Calculated properties

- OH-terminated m-HfO2(-111) (terminal OH: 2.3 nm⁻², bridging OH: 2.3 nm⁻²), surface Hf atom (bonded to 6 O, and to N of the adsorbate; 1.5 Å below the adsorbate-free surface's top heavy atom; one of 2 alike) beside intact adsorbed Mo(NtBu)2(NMe2)2, coverage 0.57 per nm²: HSE06 ΔSCF on r2SCAN+rVV10 geometries (remark: its lab check passed, but had no case like this; less sure for a transition metal in a compound) core-level Hf 4f7/2 binding-energy shift (relative to the substrate's own line) -0.06 eV